First-principles data

## alpha-Al₂O₃, vacant O lattice site, net charge +2 e
DFT-r2SCAN results
remark: a lower structure may have been missed; this charge state may not be the stable one
distance of the 4 nearest-neighbour Al atoms from the vacant lattice site: 2.14 Å